cubic yttrium oxide, vacant O site, charge +1, spin 1/2, about C1 symmetry, nucleus: Y with 5 O at 2.16 to 2.29 Å, 3.71 Å from the atom with the most spin
functional: DD-PBE0 on HSE06 geometries
remark: hardly checked against measurements for such a metal; the orbital term is left out, and may be large; the isotropic part lacks core polarization
isotropic ⁸⁹Y hyperfine coupling a: -23.4 MHz
axial ⁸⁹Y hyperfine coupling b (A∥ = a + 2b): -4.19 MHz